Simulation summary

| crystal | space group | system | functional | remark | result |
|---|---|---|---|---|---|
| cubic yttrium sesquioxide | - | yttrium-site zirconium next to an yttrium vacancy (Zr_Y–V_Y), charge -1, spin 1/2, on the Y site with 6 O at a mean 2.28 Å and the Y site with 6 O at a mean 2.28 Å, about C1 symmetry, nucleus: O with 3 Y at 2.15 to 2.20 Å, 3.19 Å from the atom with the most spin | HSE06 hybrid DFT | this charge is never the stable one | isotropic ¹⁷O hyperfine coupling a -3.15 MHz; axial ¹⁷O hyperfine coupling b (A∥ = a + 2b) -3.92 MHz; quadrupole coupling eQVzz/h of ¹⁷O -1.43 MHz; field-gradient asymmetry η 0.09; net spin on the atom (in its Voronoi cell) 0.022 electrons; net s spin on the atom (in its PAW sphere) 0.001 electrons |
| rutile titanium(IV) oxide | - | titanium-site aluminum next to hydrogen at an interstitial site (Al_Ti–H_i), charge 0 | r2SCAN meta-GGA | such values missed their lab check | initial-state O 1s binding-energy shift from the perfect crystal (one atom 1.0 Å from the defect's centre) 0.67 eV; initial-state O 1s binding-energy shift from the perfect crystal (one atom 1.7 Å from the defect's centre) -0.20 eV; initial-state O 1s binding-energy shift from the perfect crystal (one atom 2.1 Å from the defect's centre) -0.22 eV; initial-state O 1s binding-energy shift from the perfect crystal (one atom 2.3 Å from the defect's centre) -0.23 eV; initial-state O 1s binding-energy shift from the perfect crystal (one atom 2.7 Å from the defect's centre, the lower in value of 2 sorts there) -0.16 eV; initial-state O 1s binding-energy shift from the perfect crystal (one atom 2.7 Å from the defect's centre, the higher in value of 2 sorts there) -0.07 eV |
| amorphous indium gallium zinc oxide with an atomic ratio of In:Ga:Zn = 2:1:3 | - | O atom (bonded to 4 Zn; 3.42 Å from the defect) at an O vacancy (charge +2; the missing O was bonded to 2 In and 2 Zn; nearest metals In at 2.3 Å, In at 2.6 Å, Zn at 2.7 Å, Zn at 3.0 Å and Zn at 3.1 Å) | LAK on r²SCAN geometries | such values missed their lab check; a learned potential made the glass | quadrupole coupling C_Q of ¹⁷O -2.32 MHz |
| rutile tin(IV) oxide | No. 136 | tin-site niobium next to tin-site zinc (Nb_Sn–Zn_Sn), in its lowest form at each charge | DD-r²SCAN | not checked against measurements | transition level above valence band (+1/0) 1.09 eV; pressure coefficient of the transition level's height above the valence band (+1/0) -5 meV/GPa; pressure coefficient of the transition level's depth below the conduction band (+1/0) 59 meV/GPa |
| 4H-carborundum | No. 186 | silicon-site magnesium next to silicon-site scandium (Mg_Si–Sc_Si), 4H polytype, charge -1, spin 1, on the hexagonal site of Si and the quasi-cubic site of Si, about C1 symmetry, nucleus: Sc with 4 C at 2.10 to 2.18 Å, part of the defect, 2.1 Å from the atom with the most spin | HSE06 hybrid DFT | transition-metal guests' couplings missed their lab check; the ground state is unsure | isotropic ⁴⁵Sc hyperfine coupling a 22.4 MHz; axial ⁴⁵Sc hyperfine coupling b (A∥ = a + 2b) 14.0 MHz |
| amorphous In-Ga-Zn oxide (In:Ga:Zn = 3:1:1) | - | O atom (bonded to 3 In and 1 Ga; to 3 In and 1 Zn without the defect; 2.94 Å from the defect) at interstitial H (charge -1; as a hydroxyl; nearest metals In at 2.3 Å, Zn at 2.3 Å, Zn at 2.6 Å, In at 2.7 Å and In at 2.8 Å) | r2SCAN meta-GGA | not checked against measurements; a learned potential made the glass; it may ionize in a larger cell; metals trap two of the electrons, and in HSE06 such forms are almost never as stable as charge +1; without the cell's charged background, about 0.2 eV higher per unit of positive charge; with the core hole its sign may differ | initial-state O 1s binding-energy shift (relative to its element's mean in the defect-free film) 0.39 eV; initial-state O 1s binding-energy shift (relative to the same atom without the defect) -0.11 eV |
| Dy2O3 | Ia-3 | interstitial Au | r²SCAN with HSE06 band edges | a lower state may be missing; spin-orbit coupling matters here, and is left out; less sure for a partly filled d or f shell; the carriers may be the host's own; an unsure finite-size correction; a charge may not be stable; the host's gap may be too narrow | transition level above valence band (+4/+3) 0.33 eV; transition level below conduction band (+4/+3) 5.12 eV |
| amorphous SiO2 functionalized with Si-CH3 at 4.1 groups per nm² | - | etch step (*O)2Si(CH3)2 + HF(g) + H2O(g) → (*O)2SiF(CH3) + CH4(g) + H2O(g) (HF replacing CH3, with H2O as the proton's relay), at the Si that starts bonded to O at 1.64, O at 1.65, C at 1.84 and C at 1.85 Å, whose 1.85 Å bond breaks, 1.45 nm² cell | rev-vdW-DF2//r²SCAN+rVV10 | not checked against measurements; one patch of a glass that a learned potential made; one site of one small amorphous model | co-adsorption energy of both molecules before reaction (negative if bound) -1.07 eV |